DFT results

BaIn2Sn2 (I4/mmm); r2SCAN meta-GGA; plasma frequency: 4.60 eV; rms Fermi velocity: 8.00 ×10⁵ m/s; resistivity times mean free path: 20.1 ×10⁻¹⁶ Ω m²; lowest plasma frequency: 4.50 eV; highest plasma frequency: 4.78 eV; resistivity times mean free path along best axis: 17.2 ×10⁻¹⁶ Ω m²
Cs2Li2TiS4 (P4_2/mcm); r2SCAN+rVV10; volume: 26.6 Å³ per atom
V3Ni12Ga (P4/mmm); r2SCAN meta-GGA; magnetic moment: 0.00 μB per atom
CaNiTi2O6 (C2/c); r2SCAN+U; elastic constant (C44): 42.7 GPa; elastic constant (C55): 58.4 GPa; elastic constant (C66): 45.9 GPa; elastic constant (C15): 22.6 GPa; elastic constant (C25): 1.3 GPa; elastic constant (C35): -3.5 GPa
Ca5CrN5 (Pbcm); r2SCAN meta-GGA; field gradient Vzz (Cr): -7.36 ×10²¹ V/m²; field gradient's asymmetry (Cr): 0.04; quadrupole coupling size (Cr): 26.7 MHz; highest NQR line (Cr): 13.3 MHz
Ta3Se2 (Aem2); r2SCAN+rVV10; formation energy: -0.62 eV per atom
K2Na3H5 (C2/m); r2SCAN + SOC; r2SCAN gap with the coupling: 3.74 eV
SrNiIrO6 (P312); HSE06 hybrid DFT; computed band gap: 1.83 eV
NaNp2F8 (C2/m); r2SCAN+U; formation energy: -3.88 eV per atom
BaSr7Ca4 (Cm); r2SCAN meta-GGA; electrons per atom (filled shells, Ba 5p): 6.0; band centre from the Fermi level (filled shells, Ba 5p): -14.62 eV
Tb3Ag3Ga8 (Immm); r2SCAN meta-GGA; elastic constant (C11): 150 GPa; elastic constant (C12): 75.0 GPa; elastic constant (C13): 58.9 GPa; elastic constant (C22): 143 GPa; elastic constant (C23): 53.6 GPa; elastic constant (C33): 141 GPa
Mn3N4 (Pnma); HSE06 hybrid DFT; computed band gap: 0.00 eV
C19H16N4O (Cc); r2SCAN+rVV10; field gradient Vzz (O): -12.8 ×10²¹ V/m²; field gradient's asymmetry (O): 0.63; quadrupole coupling size (O): 7.94 MHz; highest NQR line (O): 2.23 MHz
La4Ni3O10 (Cmce); r2SCAN+U; absorption of a small sphere in water (400 to 700 nm): 7.4 μm²/μm³; absorption of a small sphere in water (700 to 1350 nm): 14 μm²/μm³
YIrInGa4 (P4/mmm); r2SCAN meta-GGA; states at Fermi level with spin-orbit coupling: 0.25 per eV per atom
Sr3Cd8Ge4 (I4/mmm); r2SCAN meta-GGA; elastic constant (C11): 96.4 GPa; elastic constant (C12): 26.1 GPa; elastic constant (C13): 32.4 GPa; elastic constant (C33): 101 GPa; elastic constant (C44): 34.1 GPa; elastic constant (C66): 23.5 GPa
CsPuH2Cl8 (P-1); r2SCAN+rVV10; electron density of states mass: 25 m_e; effective density of conduction states at 300 K: 3.1e+21 per cm³; distance to the next conduction band of its spin: 0.23 eV; hole mass: 31 m_e; hole density of states mass: 13 m_e; effective density of valence states at 300 K: 1.2e+21 per cm³
NiIr4Ga3 (I4/mmm); r2SCAN meta-GGA; nearest neighbours (Ir–Ga): 2.58 Å; nearest neighbours (Ni–Ir): 2.60 Å
La4Ge3 (I-43d); r2SCAN meta-GGA; interband ε2 (3 eV): 14; interband ε2 (5 eV): 9.0
BaTmNpO6 (P-31c); r2SCAN meta-GGA; electron density of states mass: 30 m_e; effective density of conduction states at 300 K: 4.1e+21 per cm³; distance to the next conduction band: 0.00 eV; hole mass: 4.4 m_e; hole density of states mass: 6.3 m_e; effective density of valence states at 300 K: 4e+20 per cm³
CaCo2O2(PO4)2 (Fddd); r2SCAN+U; mean Bader basin volume (Ca): 11.9 Å³; mean Bader basin volume (Co): 7.3 Å³; mean Bader basin volume (P): 2.7 Å³; mean Bader basin volume (O): 12.7 Å³
Mg5Zn6Al (Immm); r2SCAN meta-GGA (remark: elastically unstable); elastic constant (C11): 99.4 GPa; elastic constant (C12): 53.0 GPa; elastic constant (C13): 17.5 GPa; elastic constant (C22): 71.9 GPa; elastic constant (C23): 60.0 GPa; elastic constant (C33): 103 GPa
RaCo2(AsO4)2 (R-3); r2SCAN+U; site moments (Co): 2.62 μB
TiV2Se4 (C2/m); r2SCAN meta-GGA; shear modulus: 44.4 GPa; Young's modulus: 111 GPa; Poisson ratio: 0.24; density: 5.57 g/cm³; hydrostatic bulk modulus: 71.1 GPa; universal anisotropy index: 0.62
MgHf2 (I4/mmm); r2SCAN meta-GGA; quadrupole coupling size (Hf): 195 MHz; highest NQR line (Hf): 41.9 MHz
CaLaAgGa (F-43m); r2SCAN meta-GGA; electrons per atom (filled shells, La 5d): 2.4; band centre from the Fermi level (filled shells, La 5d): -1.76 eV; electrons per atom (filled shells, La 4f): 0.1; band centre from the Fermi level (filled shells, La 4f): -1.20 eV; electrons per atom (filled shells, Ag 4d): 9.8; band centre from the Fermi level (filled shells, Ag 4d): -4.86 eV
Y6SnS4 (Cmcm); r2SCAN meta-GGA; width of hyperbolic range: 0.00 eV; mean interband ε2 from 800 to 2500 nm: 32
Ag4PuF10 (I4/m); r2SCAN+U; sizes of spin moments (with spin-orbit coupling, Ag): 0.32 μB; sizes of spin moments (with spin-orbit coupling, Pu): 3.41 μB; net spin moment (with spin-orbit coupling): 1.92 μB per formula unit
La6P2NSe3 (C2/m); r2SCAN+rVV10; field gradient Vzz (P): 0.46 ×10²¹ V/m²; field gradient's asymmetry (P): 0.03; field gradient Vzz (N): 0.34 ×10²¹ V/m²; field gradient's asymmetry (N): 0.41; quadrupole coupling size (N): 0.169 MHz; highest NQR line (N): 0.144 MHz
Ti2MnNiPt2Ga2 (P-4m2); r2SCAN meta-GGA; states at the Fermi level per eV per atom of its element (Ti 3d): 0.96; states at the Fermi level per eV per atom of its element (Mn 3d): 0.86; states at the Fermi level per eV per atom of its element (Ni 3d): 0.51; states at the Fermi level per eV per atom of its element (Pt 5d): 0.31; states at the Fermi level per eV per atom of its element (Ga 4s): 0.028; states at the Fermi level per eV per atom of its element (Ga 4p): 0.26
LaPdAs (P63/mmc); r2SCAN meta-GGA; states at the Fermi level per eV per atom of its element (La 5d): 0.23; states at the Fermi level per eV per atom of its element (La 4f): 0.017; states at the Fermi level per eV per atom of its element (Pd 4d): 0.022; states at the Fermi level per eV per atom of its element (As 4s): 0.001; states at the Fermi level per eV per atom of its element (As 4p): 0.040
YbFe5P3 (Pnma); r2SCAN meta-GGA; formation energy: -0.60 eV per atom